Computed values

formula; case; functional; remark; result
initially bare Mo(110), then modified (added Cl: 7.2 per nm²); recoil ejection of MoCl from the surface, kick along the outward normal to the group MoCl as a whole with ligands that it shared with its neighbours, which has 10 Mo-Mo, 1 Mo-Cl and 2 Cl-Mo bonds to the surface and whose Mo lies 1.90 Å below the highest atom, 0.84 nm² cell at 0 K; r²SCAN; this method missed its lab check on differences between elements' cohesive energies; energy cost of removing a neutral MoCl group with both fragment and surface held rigid 8.16 eV
p(2×1)-O/W(110) with O at 0.5 ML in 3-fold hollow sites; recoil ejection of WO from the surface, kick along the outward normal to the group WO as a whole with ligands that it shared with its neighbours, which has 10 W-W and 2 O-W bonds to the surface and whose W lies 1.20 Å below the highest atom, 1.13 nm² cell at 0 K; r²SCAN+rVV10 on r²SCAN geometries; the same calculation in r2SCAN missed its lab check on differences between elements' cohesive energies; energy cost of removing a neutral WO group with both fragment and surface held rigid 12.51 eV
Si(110), with one H on each top Si atom, then modified (added HF: 0.8 per nm²); recoil ejection of H from the surface, kick along the outward normal to the H atom, which has 1 H-Si bond to the surface and lies 1.14 Å below the highest atom, 1.25 nm² cell at 0 K; HSE06 on r²SCAN geometries; the same calculation in r2SCAN missed its lab check on differences between elements' cohesive energies; ΔE for removal of neutral H to infinity (all atoms frozen) 3.67 eV
(110)-oriented aluminum with 1.1 × 10¹⁴ chlorine atoms/cm² added to its bare surface; recoil ejection of AlCl from the surface, kick along the outward normal to the group fragment of 1 Al and 1 Cl as a whole, which has 7 Al-Al bonds to the surface and whose Al lies 2.15 Å below the highest atom, 0.90 nm² cell at 0 K; RPBE on r²SCAN geometries; the same calculation in r2SCAN missed its lab check on differences between elements' cohesive energies; frozen-atom removal energy (to take neutral fragment of 1 Al and 1 Cl far away with every atom frozen) 1.80 eV
HF-modified (0.9 nm⁻²) reconstructed a-Al₂O₃ surface with OH; recoil ejection of AlF(OH) from the surface, kick along the outward normal to the group AlF(OH) as a whole, which has 2 Al-O bonds to the surface and whose Al lies 2.05 Å below the highest atom, 1.11 nm² cell at 0 K; PBEsol on r²SCAN geometries; "not checked against measurements; a learned potential made the glass"; energy cost of removing a neutral AlF(OH) group with both fragment and surface held rigid 8.15 eV
bare wurtzite ZnO(10-10); recoil ejection of O from the surface, kick 25° from the outward normal at a random open azimuth to the O atom, which has 3 O-Zn bonds to the surface and is outermost, 1.34 nm² cell at 0 K; r²SCAN; not checked against measurements; ΔE for removal of neutral O to infinity (all atoms frozen) 6.25 eV
amorphous InGaZnO₄ loaded with 7.7 nm⁻² HCl, starting from the bare surface; recoil ejection of GaCl from the surface, kick along the outward normal to the group GaCl as a whole with ligands that it shared with its neighbours, which has 3 Ga-O, 1 Ga-Cl and 1 Cl-Zn bonds to the surface and whose Ga lies 4.11 Å below the highest atom, 1.16 nm² cell at 0 K; r²SCAN+rVV10 on r²SCAN geometries; "not checked against measurements; a learned potential made the glass"; energy cost of removing a neutral GaCl group with both fragment and surface held rigid 9.14 eV
Si₀.₅Ge₀.₅(100)-(2×1) with one H on each dimer atom, then H replaced by Cl at 3.3 per nm²; recoil ejection of SiCl from the surface, kick along the outward normal to the group SiCl as a whole, which has 2 Si-Si and 1 Si-Ge bonds to the surface and whose Si lies 2.00 Å below the highest atom, 1.22 nm² cell at 0 K; RPBE on r²SCAN geometries; not checked against measurements; energy cost of removing a neutral SiCl group with both fragment and surface held rigid 5.44 eV
reconstructed a-HfO₂ surface with F; recoil ejection of F from the surface, kick along the outward normal to the F atom, which has 1 F-Hf bond to the surface and is outermost, 1.19 nm² cell at 0 K; HSE06 on r²SCAN geometries; "not checked against measurements; a learned potential made the glass"; ΔE for removal of neutral F to infinity (all atoms frozen) 7.12 eV
(111)-oriented copper with 6.1 × 10¹⁴ iodine atoms/cm² added to its bare surface; recoil ejection of CuI from the surface, kick along the outward normal to the group CuI as a whole with ligands that it shared with its neighbours, which has 9 Cu-Cu and 2 I-Cu bonds to the surface and whose Cu lies 2.22 Å below the highest atom, 0.66 nm² cell at 0 K; PBEsol on r²SCAN geometries; the same calculation in r2SCAN missed its lab check on differences between elements' cohesive energies; energy cost of removing a neutral CuI group with both fragment and surface held rigid 4.95 eV
clean Ge(100)-p(2×2) buckled-dimer surface after addition of 9.4 F atoms per nm²; recoil ejection of F from the surface, kick along the outward normal to the F atom, which has 1 F-Ge bond to the surface and is outermost, 1.28 nm² cell at 0 K; HSE06 on r²SCAN geometries; the same calculation in r2SCAN missed its lab check on differences between elements' cohesive energies; ΔE for removal of neutral F to infinity (all atoms frozen) 4.77 eV
clean MgO(100) after replacing O with 2 F at 2.8 nm⁻²; recoil ejection of MgF4 from the surface, kick along the outward normal to the group MgF4 as a whole with ligands that it shared with its neighbours, which has 4 F-Mg bonds to the surface and whose Mg is outermost, 1.41 nm² cell at 0 K; RPBE on r²SCAN geometries; not checked against measurements; energy cost of removing a neutral MgF₄ group with both fragment and surface held rigid 14.22 eV
4H-SiC(0001) with one H on each top Si atom; recoil ejection of SiH from the surface, kick 50° from the outward normal at a random open azimuth to the group SiH as a whole, which has 3 Si-C bonds to the surface and whose Si lies 1.49 Å below the highest atom, 0.98 nm² cell at 0 K; RPBE on r²SCAN geometries; not checked against measurements; energy cost of removing a neutral SiH group with both fragment and surface held rigid 9.41 eV
hydroxylated anatase TiO2(001), with 4.7 terminal OH per nm²; recoil ejection of H from the surface, kick along the outward normal to the H atom, which has 1 H-O bond to the surface and is outermost, 1.28 nm² cell at 0 K; RPBE on r²SCAN geometries; not checked against measurements; ΔE for removal of neutral H to infinity (all atoms frozen) 5.12 eV
initially clean TiN(100) with 11.2 H atoms added per nm²; recoil ejection of TiH from the surface, kick along the outward normal to the group TiH as a whole, which has 4 Ti-N and 1 Ti-H bonds to the surface and whose Ti lies 2.67 Å below the highest atom, 0.71 nm² cell at 0 K; r²SCAN; not checked against measurements; energy cost of removing a neutral TiH group with both fragment and surface held rigid 7.94 eV
NH₂- and NH-bearing amorphous Si₃N₄ in reconstructed form, with HF added at 5.2 per nm²; recoil ejection of SiF(NH2)2 from the surface, kick along the outward normal to the group SiF(NH2)2 as a whole, which has 1 Si-N bond to the surface and whose Si lies 1.87 Å below the highest atom, 1.16 nm² cell at 0 K; HSE06 on r²SCAN geometries; "not checked against measurements; a learned potential made the glass"; energy cost of removing a neutral SiF(NH₂)₂ group with both fragment and surface held rigid 5.43 eV